GaInO3 (R3c, rhombohedral) by SCAN (remark: doubtful: it includes the strain energy of another functional's geometry) => enthalpy of mixing ΔH_mix from the R-3c end members In2O3 and Ga2O3 23.96 meV per atom